Calculated properties

| Formula | Symmetry | Case | Theory | avg. surface energy γ_s [J/m²] | Tensile surface stress averaged over both faces and all in-plane directions [N/m] |
|---|---|---|---|---|---|
| InCu₄Y | F-43m, no. 216 | (110) facet, outermost layer YCu₂In, subsurface 2 Cu and, on the other side, outermost layer 2 Cu, subsurface YCu₂In | r2SCAN meta-GGA | 1.60 | 1.2 |
| Al₃InSc₄ | Pmma, no. 51 | (100) facet, outermost layer Sc₂Al₂, subsurface Sc₂InAl and, on the other side, outermost layer Sc₂InAl, subsurface Sc₂Al₂ | r2SCAN meta-GGA | 1.25 | 0.9 |
| ZnPd₃Zr₈ | P4/mmm, no. 123 | (101) facet, outermost layer Zr, subsurface Pd, Zr, Zr, Pd, Zr, Zr and Zn and, on the other side, outermost layer Zr, subsurface Pd, Zr, Zr and Zn | r2SCAN meta-GGA | 1.98 | 1.9 |
| Mn₅Si₂ | P4₁2₁2, no. 92 | (001) facet, outermost layer Si (out of MnSi), subsurface 2 Mn, MnSi, MnSi, 2 Mn, MnSi and 2 Mn and, on the other side, outermost layer Mn (out of MnSi), subsurface 2 Mn, MnSi and 2 Mn | r2SCAN meta-GGA | 1.74 | 0.3 |